Computed values

crystal	case	theory	remark	BE(Si 2p3/2) relative to E_vac of the surface prior to adsorption (single-line experimental calibration) [eV]	Si 2p3/2 binding energy shift relative to the substrate peak [eV]
Si(100)-(2×1), with one H on each dimer atom	surface Si atom (bonded to H and 2 Si, and to Ga of the adsorbate; 0.2 Å above the adsorbate-free surface's top heavy atom) beside reacted GaMe3 (split into C2H6Ga (on Si) and CH3 (on Si)), coverage 0.85 per nm²	HSE06 ΔSCF on r2SCAN+rVV10 geometries	its lab check passed, but had no case like this; other products may be lower	103.90	-0.01
amorphous SiO2 with 4.1 Si-CH3 per nm²	Si atom (in Cl3Si; bonded to 3 Cl, and to O of the surface) of reacted SiCl4 (split into Cl3Si (on O) and Cl (on Si)), coverage 0.69 per nm²	HSE06 ΔSCF on r2SCAN+rVV10 geometries	its lab check passed, but had no case like this; one small patch, and a learned potential made the glass; other products may be lower	108.72	0.62